First-principles data

According to BEEF-vdW, Ca₂In [#36] has an energy relative to the P-62m structure of 99.56 meV/atom.